hexagonal WN (P6₃/mmc, No. 194)
functional: RPBE
near-Fermi-level density of states (DOS, window half-width ≈ 0.2 eV): 0.306 states/eV per atom

monoclinic Au₂CuInSn₄ (P2/m, No. 10), +1.5% uniaxial strain parallel to [100]
functional: WC
near-Fermi-level density of states (DOS, window half-width ≈ 0.2 eV): 0.430 states/eV per atom

tetragonal Fe₄Co₃Pt (P4/mmm, No. 123)
functional: r2SCAN+rVV10
near-Fermi-level density of states (DOS, window half-width ≈ 0.2 eV): 0.693 states/eV per atom
spin polarisation near the Fermi level: -59.49 %
maximum local spin moment: 3.157 μB

Na3As-type Rb₃As (P6₃/mmc, No. 194)
functional: PBE
remark: doubtful
near-Fermi-level density of states (DOS, window half-width ≈ 0.2 eV): 0.094 states/eV per atom

CeC (Fm-3m), on the lattice of CeN
functional: PBEsol
near-Fermi-level density of states (DOS, window half-width ≈ 0.2 eV): 0.928 states/eV per atom

orthorhombic Hf₂SiGe (Pmmm, No. 47), with the lattice vectors of Ti₂SiGe
functional: LAK
near-Fermi-level density of states (DOS, window half-width ≈ 0.2 eV): 0.320 states/eV per atom

trigonal NbSnTe₄ (P3m1, No. 156), with the lattice vectors of VSnTe₄
functional: LAK
near-Fermi-level density of states (DOS, window half-width ≈ 0.2 eV): 0.618 states/eV per atom

tetragonal Sc₃BN₄ (I4/mmm, No. 139)
functional: PBE
near-Fermi-level density of states (DOS, window half-width ≈ 0.2 eV): 0.029 states/eV per atom
Voigt–Reuss–Hill shear modulus: 113.5 GPa
Hill Young's modulus E_H: 278.6 GPa
elastic stiffness c11: 249.2 GPa
elastic stiffness c12: 58.02 GPa
elastic stiffness c13: 124.8 GPa

orthorhombic Co₂SiGe (Pmc2₁, No. 26)
functional: PBE
near-Fermi-level density of states (DOS, window half-width ≈ 0.2 eV): 0.695 states/eV per atom

L12 VRh₃, +2.4% uniaxial strain parallel to [001]
functional: PBEsol
near-Fermi-level density of states (DOS, window half-width ≈ 0.2 eV): 0.626 states/eV per atom
⟨v_F⟩: 4.650 10⁵ m/s
total energy per atom referenced to zero strain: 7.896 meV atom⁻¹
tension-positive uniaxial stress: 7.957 GPa

trigonal Ag₂H (P3̄m1, No. 164)
functional: LDA
near-Fermi-level density of states (DOS, window half-width ≈ 0.2 eV): 0.137 states/eV per atom

tetragonal CuPdSn (I4/mmm, No. 139)
functional: PBEsol
near-Fermi-level density of states (DOS, window half-width ≈ 0.2 eV): 0.357 states/eV per atom

orthorhombic TaMo (Cmmm, No. 65)
functional: r2SCAN
near-Fermi-level density of states (DOS, window half-width ≈ 0.2 eV): 0.717 states/eV per atom

cubic ScC (Fm3̄m, No. 225), with the lattice vectors of NbC
functional: PW91
near-Fermi-level density of states (DOS, window half-width ≈ 0.2 eV): 0.609 states/eV per atom
⟨v_F⟩: 6.290 10⁵ m/s

orthorhombic Mn₅FeGe₂ (Amm2, No. 38), +1.5% [100]/[010] shear strain
functional: LDA
near-Fermi-level density of states (DOS, window half-width ≈ 0.2 eV): 0.832 states/eV per atom
spin polarisation near the Fermi level: 23.30 %
maximum local spin moment: 1.728 μB
total energy per atom referenced to zero strain: 0.607 meV atom⁻¹
shear component of the stress tensor: 1.168 GPa

tetragonal Ba₂TiNbO₆ (P4/mmm, No. 123), -1% (001) biaxial strain
functional: optB88-vdW
near-Fermi-level density of states (DOS, window half-width ≈ 0.2 eV): 0.211 states/eV per atom
total energy per atom referenced to zero strain: 3.437 meV atom⁻¹
average in-plane stress (σ_xx + σ_yy)/2 (tensile > 0): -3.738 GPa

GeTe (P63/mmc)
functional: PBE
near-Fermi-level density of states (DOS, window half-width ≈ 0.2 eV): 0.141 states/eV per atom
relative energy (rocksalt phase = 0): 53.18 meV atom⁻¹

orthorhombic Au₄In₃Sn (Pmm2, No. 25), +1.5% (010) biaxial strain
functional: PBE
remark: doubtful: the k-mesh, or the interpolation on it, may be too coarse
near-Fermi-level density of states (DOS, window half-width ≈ 0.2 eV): 0.317 states/eV per atom

cubic Hf (Fm3̄m, No. 225)
functional: LDA (VWN)
near-Fermi-level density of states (DOS, window half-width ≈ 0.2 eV): 1.434 states/eV per atom
⟨v_F⟩: 4.851 10⁵ m/s

CuNi2O3 (P-3m1)
functional: PBE
near-Fermi-level density of states (DOS, window half-width ≈ 0.2 eV): 0.433 states/eV per atom
maximum local spin moment: 1.318 μB

InAu2Sb3 (Imm2), on the lattice of InGa2Sb3
functional: PBEsol
near-Fermi-level density of states (DOS, window half-width ≈ 0.2 eV): 0.630 states/eV per atom

Ta5Al2C3 (R-3m), on the lattice of Hf5Al2C3
functional: PBE
near-Fermi-level density of states (DOS, window half-width ≈ 0.2 eV): 0.400 states/eV per atom

trigonal Pb₃GeSn₂ (P3m1, No. 156), at 2 GPa
functional: PBE
near-Fermi-level density of states (DOS, window half-width ≈ 0.2 eV): 0.188 states/eV per atom

CoSi (F-43m)
functional: LDA
near-Fermi-level density of states (DOS, window half-width ≈ 0.2 eV): 0.492 states/eV per atom